According to revPBE, CdHg₂Se₃Te₃Zn₃ in P31m, trigonal has a bulk modulus of 38 GPa.

According to PBEsol, lead on the gallium site (site 1 of 3) in ordered In₀.₅Ga₀.₅Sb in P3m1, trigonal (11.1% Pb-doped) has a length of lattice vector a of 4.511 Å, a unit-cell parameter c of 21.95 Å, an average distance from the dopant site to its 4 nearest neighbors of 2.952 Å and a relative change in volume per atom of 1.942 %.